{"formula": "tetragonal Ga3P2Sb", "sg": "I-4m2", "case": "+1.6% biaxial strain in the (001) plane", "xc": "PET-OMat-S (machine-learned potential)", "mean lattice thermal conductivity at 300 K [W/(m K)]": 19.30, "lattice thermal conductivity across the c axis at 300 K [W/(m K)]": 22.53, "mean lattice thermal conductivity at 300 K with a single isotope of each element [W/(m K)]": 19.88}
{"formula": "Ge3Si2", "sg": "R-3m", "case": "+1.5% biaxial strain in the (0001) plane", "xc": "r2SCAN meta-GGA", "lattice constant a [Å]": 4.000, "lattice constant c [Å]": 48.00, "density [g/cm³]": 4.104, "mean distance to the nearest neighbour [Å]": 2.415, "shortest distance from Ge to its first shell of neighbours [Å]": 2.399, "longest distance from Ge to its first shell of neighbours [Å]": 2.453}
{"formula": "tetragonal KBaSrLa3Ca6", "sg": "I4mm", "xc": "SOGGA", "formation energy [eV/atom]": 0.14}
{"formula": "tetragonal Pt2AgZn", "sg": "P4/mmm", "case": "at 6 GPa", "xc": "vdW-DF2", "remark": "without LO-TO splitting", "highest zone-center phonon frequency [cm-1]": 205}